Computed values

compound, system, theory, remark, IIR per cell (E ⊥ surface) [km/mol]
OH-terminated α-cristobalite SiO2(101) with 4.9 single Si-OH groups per nm², "band of the bend of OH bonded to Si (mixed with the motion of the slab's own bonds; the lower in wavenumber of 2 such; one mode per cell) at the reacting site before the step O-SiH2I* + H2O → O-SiH2(OH)* + HI (earlier: SiH2I2 binds at O-H and loses I as HI), cell area 1.6 nm²", r²SCAN+rVV10, "not checked against measurements; less sure, as it couples to atoms that were held", 6.0
"NH2/H-terminated Si(100)-(2×1) (one of each per dimer, all NH2 on the same side of the dimer row)", "band of the antisymmetric N-H stretch of NH2 bonded to Si (2 modes per cell) at the reacting site after the step N-H* + HfCl4 → N-HfCl3* + HCl, cell area 1.2 nm²", GGA-PBEsol, not checked against measurements; the product may have lower forms, 3.5